DFT results

ion-pair production in the gas phase (e + TaClBr → TaCl⁺ + Br⁻ + e)
functional: B2GP-PLYP-D3(BJ)//ωB97X-D3(BJ)
remark: not checked against measurements; a ground state's spin is unsure
0 K thermochemical limit for the reaction: 8.70 eV

12.5 cat.% Y-doped monoclinic (P21/c) ZrO$_{2}$ with charge-compensating vacancies on 3.12% of the oxygen sites and the dopants filling consecutive cation planes perpendicular to the c axis of the polar phase, fully relaxed Zr$_{28}$Y$_{4}$O$_{62}$ supercell
functional: r²SCAN
remark: not checked against measurements; the polar phase is strongly distorted
relative energy (polar Pca2_1 phase = 0): -20.6 meV per formula unit